We ran r2SCAN, of the electrons alone, at long wavelengths on BiAsO<sub>2</sub>S (space group P2<sub>1</sub>/c) and found that its birefringence magnitude is 0.362 and its refr. index is 2.584.
We ran HSE06, of the electrons alone, at long wavelengths on AgPa<sub>3</sub>N<sub>4</sub>S<sub>2</sub> (space group P-3m1) and found that its birefringence magnitude is 0.050 and its refr. index is 2.931.
When Ba<sub>3</sub>Zn<sub>7</sub>O<sub>10</sub> (space group Pnnm) is calculated with r2SCAN, of the electrons alone, at long wavelengths, the birefringence magnitude is 0.027 and the refr. index is 2.057.
When BiNbO<sub>4</sub> (space group Pnna) is calculated with HSE06, of the electrons alone, at long wavelengths, the birefringence magnitude is 0.056 and the refr. index is 2.251.
We ran HSE06, on the structure from r2SCAN+U, of the electrons alone, at long wavelengths on NpWO<sub>6</sub> (space group P4) and found that its birefringence magnitude is 0.141 and its refr. index is 2.319.
We ran HSE06, on the structure from r2SCAN+U, of the electrons alone, at long wavelengths on pseudolyonsite (Cu<sub>3</sub>V<sub>2</sub>O<sub>8</sub>) and found that its birefringence magnitude is 0.207 and its refr. index is 2.142.
When AlTaO<sub>4</sub> (space group Cmmm) is calculated with r2SCAN, of the electrons alone, at long wavelengths, the birefringence magnitude is 0.297 and the refr. index is 2.067.
We ran r2SCAN, of the electrons alone, at long wavelengths on SrLa<sub>2</sub>O<sub>4</sub> (space group Pnma) and found that its birefringence magnitude is 0.039 and its refr. index is 2.043.
We ran r2SCAN, of the electrons alone, at long wavelengths on Na<sub>4</sub>Sr(CN<sub>2</sub>)<sub>3</sub> (space group Im-3m) and found that its birefringence magnitude is 0.000 and its refr. index is 1.723.
We ran r2SCAN, of the electrons alone, at long wavelengths on LiMgGeSi<sub>2</sub>N<sub>5</sub> (space group P2<sub>1</sub>) and found that its birefringence magnitude is 0.080 and its refr. index is 2.082.
We ran r2SCANh, of the electrons alone, at long wavelengths on rutile TiO<sub>2</sub> (space group P4<sub>2</sub>/mnm) and found that its birefringence magnitude is 0.215 and its refr. index is 2.520. When it is measured, the size of the birefringence is 0.29 (rutile, at 589 nm, uniaxial positive) and the refractive index is 2.616 (rutile, at 589 nm, lower of two principal indices).
We ran r2SCAN, of the electrons alone, at long wavelengths on ordered Sc<sub>0.25</sub>Al<sub>0.75</sub>N (space group Pmn2<sub>1</sub>) and found that its birefringence magnitude is 0.039 and its refr. index is 2.193.
When ScMg3Al5C6 (space group P31m) is calculated with r2SCANh, of the electrons alone, at long wavelengths, the birefringence magnitude is 0.168 and the refr. index is 2.753.
We ran r2SCAN, of the electrons alone, at long wavelengths on TiGeF<sub>6</sub> (space group Cc) and found that its birefringence magnitude is 0.065 and its refr. index is 1.610.
When Mg<sub>3</sub>TaON<sub>3</sub> (space group R3m) is calculated with r2SCAN, of the electrons alone, at long wavelengths, the birefringence magnitude is 0.148 and the refr. index is 2.673.
When Cs<sub>3</sub>ScSi<sub>2</sub>O<sub>6</sub>F<sub>2</sub> (space group P-3m1) is calculated with r2SCAN, of the electrons alone, at long wavelengths, the birefringence magnitude is 0.080 and the refr. index is 1.693.